DFT results

We ran PW6B95-D3(BJ)//ωB97X-D3(BJ) on the reaction BBr3(g) + Si2H6(g) → BBr2SiH3(g) + SiH3Br(g) (remark: not checked against measurements) and found that its enthalpy change from reactants to products at 298 K is -6.9 kJ mol⁻¹.
We ran ωB97M(2)//PBE0-D3(BJ) on the gas-phase reaction Ge(NHMe)4 → GeH(NHMe)3 + HN=CH2 (remark: not checked against measurements) and found that its reaction enthalpy change, ΔH_rxn (298 K) is 129.6 kJ mol⁻¹.
When the protonolysis reaction Rh(CH2CHCH2)(CO)2(g) + HCl(g) → RhCl(CO)2(g) + CH3CHCH2(g) is calculated with PBE0-D3(BJ)//ωB97X-D3(BJ) (remark: the same calculation in ωB97M-V missed its lab check on transition metals' reaction enthalpies), the enthalpy change from reactants to products at 298 K is 29.4 kJ mol⁻¹.
When the gas-phase ligand exchange Al(CH3CH(CH3)O)(CH3)2 + AlH3 → AlH(CH3)2 + AlH2(CH3CH(CH3)O) is calculated with PW6B95-D3(BJ)//ωB97X-D3(BJ) (remark: not checked against measurements), the enthalpy change from reactants to products at 298 K is 2.4 kJ mol⁻¹.